First-principles data

According to r²SCAN, diffusion of the Rh vacancy along the coincidence interface of RhAl(110) with O-terminated α-quartz SiO2(0001) (10:6 coincidence cell, rotation angle 0°, SiO₂ strained by 0.9% and -1.1%) (remark: this method missed its lab check; an idealized interface; metastable, as the host can rebuild around the defect) has a point-defect segregation energy from bulk RhAl (negative if exothermic) of -1.70 eV. According to r²SCAN, diffusion of the Rh vacancy along the Σ3 (112)[1-10] symmetric tilt grain boundary in CsCl-type RhAl (remark: not checked against measurements) has a point-defect segregation energy from bulk RhAl (negative if exothermic) of -0.18 eV.